formula; space group; system; method; surface energy [J/m2]
Co8Ir (001) surface; I4/mmm; film 5.3 angstroms in thickness; r²SCAN; 2.45